Calculated properties

Task: estimate the r2SCAN meta-GGA result for monoclinic La$_{2}$In$_{2}$TeSe$_{3}$ (No. 6).
Answer: min. optical phonon freq. at Γ (imag. as negative) 32.32 cm⁻¹

Q: What does HSE06 hybrid DFT give for monoclinic Ba$_{4}$AsSe$_{2}$Cl (No. 10)?
A: The calculated energy gap is 1.20 eV.

Q: What does MACE-MPA-0 (machine-learned potential) give for rhombohedral MgPb$_{3}$S$_{2}$Se$_{2}$ (No. 160) (remark: without LO-TO splitting)?
A: The top zone-centre optical mode is 275 cm⁻¹.

Task: estimate the PET-OMat-S (machine-learned potential) result for rhombohedral Hf$_{2}$Ta$_{3}$Pt (No. 166) (remark: without LO-TO splitting).
Answer: top zone-centre optical mode 244 cm⁻¹

Q: What does GGA-PBEsol give for tetragonal Sr$_{2}$BaAl (No. 99)?
A: The elastic constant C$_{13}$ is 12.29 GPa, the elastic constant C$_{33}$ is 20.93 GPa, the elastic constant C$_{44}$ is 13.43 GPa, the Poisson's ratio (Voigt–Reuss–Hill average) is 0.228, the aggregate compressional wave velocity V$_{P}$ is 3.052 km/s and the transverse wave speed c$_{T}$ in a polycrystalline solid is 1.812 km/s.

Task: estimate the optB88-vdW result for tetragonal Mo$_{2}$RuAg (No. 99).
Answer: DOS within ~0.2 eV of E$_{F}$ 0.947 states/eV per atom and Fermi-surface average of v$_{F}$ 2.739 10⁵ m/s

Q: What does PET-OMAD-S (machine-learned potential) give for rhombohedral NaIrSSe (No. 160)?
A: The incompressibility is 65 GPa.

Q: What does HISS give for cubic Zn$_{3}$HgSn$_{8}$ (No. 221) (remark: doubtful)?
A: The DOS within ~0.4 eV of E$_{F}$ is 0.250 states/eV per atom.

Task: estimate the HISS result for rhombohedral Cd$_{4}$SSe$_{2}$Te (No. 160) (-1% equibiaxial strain in (10-10)).
Answer: calculated energy gap 1.16 eV

Task: estimate the WC result for orthorhombic Rb$_{2}$PtTe$_{2}$ (No. 71).
Answer: cell volume per atom 34.2 Å³/atom

Task: estimate the SevenNet-l3i5 (machine-learned potential) result for monoclinic BaLi$_{2}$SiTe$_{3}$Se (No. 8).
Answer: shear modulus (VRH average) 10.90 GPa, VRH Young's modulus 28.86 GPa, Poisson's ratio (Voigt–Reuss–Hill average) 0.323, aggregate compressional wave velocity V$_{P}$ 3.099 km/s, transverse wave speed c$_{T}$ in a polycrystalline solid 1.583 km/s and θ$_{D}$ from the mean sound velocity 168.8 K

Q: What does HSE06 hybrid DFT give for rhombohedral RbScTe$_{2}$ (No. 166) ([1-100] axis strained uniaxially by +1%)?
A: The calculated smallest valence-to-conduction band gap at the same k-point is 2.233 eV.

Task: estimate the r2SCAN meta-GGA result for orthorhombic Ca$_{2}$ThS$_{4}$ (No. 65).
Answer: a-axis length 8.029 Å, b lattice parameter 11.59 Å, c-axis length 4.140 Å, density 3.797 g cm⁻³, average nearest-neighbor distance ⟨d$_{NN}$⟩ 2.812 Å and shortest center-to-vertex distance in the Th coordination polyhedron 2.782 Å

Q: What does GGA-PBEsol give for orthorhombic Ca$_{2}$Mg$_{2}$AsS$_{2}$Cl (No. 44)?
A: The min. optical phonon freq. at Γ (imag. as negative) is -52.06 cm⁻¹, the average high-frequency dielectric constant is 6.182 and the directionally averaged long-wavelength refractive index is 2.486.

Q: What does GGA-PBEsol give for rhombohedral In$_{3}$Ga$_{2}$B$_{2}$P$_{7}$ (No. 160)?
A: The formation energy per atom is -0.02 eV per atom.

Task: estimate the PET-OMAD-S (machine-learned potential) result for rhombohedral SnGe$_{8}$C (No. 160).
Answer: elastic constant C$_{44}$ 27.86 GPa, Poisson's ratio (Voigt–Reuss–Hill average) 0.296, estimated Vickers hardness (empirical correlation) 4.785 GPa, aggregate compressional wave velocity V$_{P}$ 4.468 km/s, transverse wave speed c$_{T}$ in a polycrystalline solid 2.406 km/s and θ$_{D}$ from the mean sound velocity 287.2 K